DFT results

Hg₅CdS₆ (Pm), -1.5% (001) biaxial strain; DFT-PBEsol (remark: doubtful: it includes the strain energy of another functional's geometry); ΔE vs. the undeformed cell: -2.497 meV atom⁻¹
AlRh₄Zr₂Sb (R-3m), +1% (0001) biaxial strain; MACE-MPA-0 (machine-learned potential); ΔE vs. the undeformed cell: 2.829 meV atom⁻¹; avg. in-plane stress (+ = tension): 2.683 GPa
TaVSn2S6TeSe (P3m1), +2.4% biaxial strain in the (0001) plane; vdW-DF-cx (remark: doubtful: it includes the strain energy of another functional's geometry); ΔE vs. the undeformed cell: 23.71 meV atom⁻¹
ZnCdGeSiO6 (R3), +2% uniaxial strain along [0001]; DFT (r2SCAN); ΔE vs. the undeformed cell: 1.972 meV atom⁻¹; uniaxial stress σ (positive in tension): 3.200 GPa
tetragonal BiOBr (P4/nmm), +0.75% uniaxial strain along [100]; r2SCAN+D4; ΔE vs. the undeformed cell: 0.328 meV atom⁻¹; uniaxial stress σ (positive in tension): 0.689 GPa
Pb3Zn2SeTe4 (C2/m), +0.8% uniaxial strain along [100]; PET-MAD-S 1.6 (machine-learned potential); ΔE vs. the undeformed cell: 0.100 meV atom⁻¹; uniaxial stress σ (positive in tension): 0.123 GPa
nickel oxide (Fm-3m), -1.2% (001) biaxial strain; MACE-MPA-0 (machine-learned potential) (remark: not the ground state); ΔE vs. the undeformed cell: 3.451 meV atom⁻¹; avg. in-plane stress (+ = tension): -4.860 GPa
hexagonal close-packed rhenium, +2% (11-20) biaxial strain; PET-OMat-S (machine-learned potential); ΔE vs. the undeformed cell: 20.72 meV atom⁻¹; avg. in-plane stress (+ = tension): 11.17 GPa
MoHfTi₂C₄ (P2/m), [001] axis strained uniaxially by +1.2%; PET-OMat-S (machine-learned potential); ΔE vs. the undeformed cell: 2.120 meV atom⁻¹; uniaxial stress σ (positive in tension): 5.209 GPa
ordered In₀.₆Ga₀.₄Sb (R3m), +0.75% (0001) biaxial strain; DFT-PBEsol; ΔE vs. the undeformed cell: 0.999 meV atom⁻¹; avg. in-plane stress (+ = tension): 0.679 GPa
ordered Sn₀.₁₂₅Si₀.₈₇₅ (P2₁/m), [001] axis strained uniaxially by +1.6%; MACE-MPA-0 (machine-learned potential); ΔE vs. the undeformed cell: 2.121 meV atom⁻¹; uniaxial stress σ (positive in tension): 1.925 GPa
Ga₂MgGeN₄ (I-4), +1.5% (001) biaxial strain; PET-OMat-S (machine-learned potential); ΔE vs. the undeformed cell: 3.878 meV atom⁻¹; avg. in-plane stress (+ = tension): 3.394 GPa
HgZnS2 (Cm), -3% uniaxial strain along [010]; MACE-MPA-0+D3(BJ) (machine-learned potential); ΔE vs. the undeformed cell: 3.655 meV atom⁻¹; uniaxial stress σ (positive in tension): -1.755 GPa
ordered Ba₀.₅Sr₀.₅Zr₀.₅Ti₀.₅O₃ (Pmm2), [001] axis strained by -2.4%, remaining dimensions unchanged; PET-OMAD-S+D3(BJ) (machine-learned potential); ΔE vs. the undeformed cell: 7.280 meV atom⁻¹; uniaxial stress σ (positive in tension): -7.848 GPa
HfZr3N4 (Cmmm), +1.6% biaxial strain in the (010) plane; PET-OMat-S (machine-learned potential); ΔE vs. the undeformed cell: 9.831 meV atom⁻¹; avg. in-plane stress (+ = tension): 7.922 GPa
InN (F-43m), +2% biaxial strain in the (111) plane; GFN1-xTB (tight binding); ΔE vs. the undeformed cell: 5.372 meV atom⁻¹; avg. in-plane stress (+ = tension): 2.542 GPa
Ir₅B₄ (P6₃/mmc), +3% (0001) biaxial strain; DFT-PBEsol (remark: doubtful); ΔE vs. the undeformed cell: 18.41 meV atom⁻¹
ordered InGa₀.₅Al₀.₅O₃ (R3), sheared by +1.5% between the [1-100] and [0001] axes; SevenNet-0 (machine-learned potential); ΔE vs. the undeformed cell: 0.445 meV atom⁻¹; τ_shear: 0.856 GPa
ordered Na₀.₅Li₀.₅C (Imm2), +1% (010) biaxial strain; PET-OMAD-S (machine-learned potential); ΔE vs. the undeformed cell: 0.420 meV atom⁻¹; avg. in-plane stress (+ = tension): 0.466 GPa
21R-SiC (R3m), +1% biaxial strain in the (11-20) plane; PET-OMAD-S+D3(BJ) (machine-learned potential); ΔE vs. the undeformed cell: 3.351 meV atom⁻¹; avg. in-plane stress (+ = tension): 5.206 GPa
Sr2AlTaO6 (P4/mmm), -0.5% uniaxial strain along [100]; PET-MAD-S 1.6 (machine-learned potential); ΔE vs. the undeformed cell: 0.305 meV atom⁻¹; uniaxial stress σ (positive in tension): -1.628 GPa
Bi₃Te₂Se (P3m1), -1% (0001) biaxial strain; GFN1-xTB (tight binding); ΔE vs. the undeformed cell: 1.052 meV atom⁻¹; avg. in-plane stress (+ = tension): -0.555 GPa
Ti₃SrBa₂O₉ (Amm2), -1.2% (001) biaxial strain; rigid-ion Morse (force field) (remark: doubtful); ΔE vs. the undeformed cell: 4.051 meV atom⁻¹; avg. in-plane stress (+ = tension): -4.376 GPa
ordered In₀.₇₅Ga₀.₂₅Se₀.₅S₀.₅ (P3m1), +4.5% (0001) biaxial strain; PET-MAD-S 1.6+D3(BJ) (machine-learned potential); ΔE vs. the undeformed cell: 29.28 meV atom⁻¹; avg. in-plane stress (+ = tension): 3.661 GPa
TlGaTe2, sheet, +0.75% uniaxial strain in its plane, at right angles to a shortest lattice vector; PET-OMat-S+D3(BJ) (machine-learned potential); ΔE vs. the undeformed cell: 0.282 meV atom⁻¹; in-plane uniaxial stress (+ tensile, − compressive): 0.303 N/m
HfCdRb₂Se₄ (P-6m2), +1.5% (0001) biaxial strain, out-of-plane dimension fixed; rev-vdW-DF2; ΔE vs. the undeformed cell: 3.535 meV atom⁻¹; avg. in-plane stress (+ = tension): 1.036 GPa
GeSi₂O₆ (C222), [001] axis strained uniaxially by -2.25%; PET-OMAD-S (machine-learned potential); ΔE vs. the undeformed cell: 1.705 meV atom⁻¹; uniaxial stress σ (positive in tension): -1.593 GPa
InGaO3 (R32), +1.5% biaxial strain in the (10-10) plane; DFT-PBEsol; ΔE vs. the undeformed cell: 4.060 meV atom⁻¹; avg. in-plane stress (+ = tension): 4.091 GPa
ScLiSTe (Pmm2), -3% (001) biaxial strain; DFT-PBE; ΔE vs. the undeformed cell: 15.85 meV atom⁻¹; avg. in-plane stress (+ = tension): -3.820 GPa
GeSi₅ (C2/m), [001] axis strained uniaxially by -1.5%; DFT-PBEsol; ΔE vs. the undeformed cell: 2.840 meV atom⁻¹; uniaxial stress σ (positive in tension): -2.952 GPa
Nb₂Zr₄CN₅ (Pm), +2% (100) biaxial strain, out-of-plane dimension fixed; SevenNet-l3i5 (machine-learned potential); ΔE vs. the undeformed cell: 17.08 meV atom⁻¹; avg. in-plane stress (+ = tension): 10.91 GPa
zircon-type calcium chromate, -0.75% (001) biaxial strain; revPBE; ΔE vs. the undeformed cell: 0.549 meV atom⁻¹; avg. in-plane stress (+ = tension): -0.813 GPa